GeO2 (space group C2/c, no. 15), (001) biaxial strain, ε = -0.5% by PBEsol+D3(BJ) → me* 0.54 m_0
GaB2N3 (space group Fmm2) by r2SCAN+rVV10 → me* 0.55 m_0
ThGd (space group Pm-3m, no. 221) by r2SCAN (remark: not the ground state) → average DOS within approximately ±0.2 eV of the Fermi level 1.791 states/eV per atom, mean carrier speed at the Fermi energy 3.817 10⁵ m/s, electron spin polarization in an energy window around EF 0.14 %, largest atomic spin magnetic moment 6.959 μB
In2PN (space group R3m, no. 160) by PBE → volume per atom 21.0 Å³ per atom
antiperovskite Cr3GaN by WC → volume per atom 10.9 Å³ per atom
Sb2Te3 (space group Immm, no. 71) by r2SCAN+D3(BJ) → density 6.719 g/cm^3, average nearest-neighbor distance 3.079 Å, unit-cell edge length a 4.384 Å, lattice parameter b 6.278 Å, c-axis lattice parameter 22.50 Å, shortest Sb–X distance (X any atom) 3.028 Å; vs lab value: Sb2Te3 (R-3m): density 6.5 g/cm³ (300 K)
SiO2 (space group C2/c, no. 15) by PBE → unit-cell edge length a 8.961 Å, lattice parameter b 5.021 Å, c-axis lattice parameter 8.951 Å, density 2.133 g/cm^3, average nearest-neighbor distance 1.620 Å, conventional unit cell angle β 111.7 degrees; vs lab value: SiO2 (amorphous, fused quartz): density 2200 kg/m³ (298 K)
Cu2TlSe2 (space group I4/mmm), -1.5% uniaxial strain along [100] by PBEsol → volume per atom 20.1 Å³ per atom
FeTi2P2Cl2 (space group Cm, no. 8) by PBEsol (remark: doubtful) → ΔHf -0.88 eV/atom
SrCaHf2O6 (space group P4/mmm, no. 123) by SevenNet-0+D3(BJ) (machine-learned potential) → softest optical mode frequency at q = 0 (negative if unstable) -126.6 cm-1
SnGe2O6 (space group C222), at 5 GPa by mBJ (remark: doubtful) → mh* (harmonic average over directions) 4.591 m_0
Pb3STe2 (space group I4/mmm, no. 139), ε_[001] = +1.2%, uniaxial by PBE → volume per atom 33.5 Å³ per atom
Zr2CN (space group P4/mmm, no. 123), shear strain of +1.2% between the [110] and [001] directions by r2SCAN → average nearest-neighbor distance 2.294 Å, shortest N–neighbor distance in the first coordination shell 2.289 Å, longest center-to-vertex distance in the N coordination polyhedron 2.377 Å
HfSSe (space group P63mc, no. 186) by PBE+D3(BJ) → density 7.048 g/cm^3, average nearest-neighbor distance 2.595 Å, unit-cell edge length a 3.567 Å, c-axis lattice parameter 12.38 Å, mean distance between the hafnium site and the 6 closest atoms 2.620 Å
MgCd2HgSe4 (space group Pmm2, no. 25), ε_[010] = +3%, uniaxial by GLLB-SC → me* 0.11 m_0
WS2, 2D sheet, biaxially strained in plane by -1% by revPBE → electron affinity χ 3.67 eV